Crystal, System, Functional, Remark, Total energy difference with respect to the wurtzite-phase film [meV per formula unit]
layered hexagonal (held flat) ZnO with Ca on 8.33% of the cation sites, "clamped to the wurtzite phase's (0001) plane at 0% biaxial strain, one quasi-random Zn44Ca4O48 cell", r2SCAN+rVV10, not checked against measurements, 219.1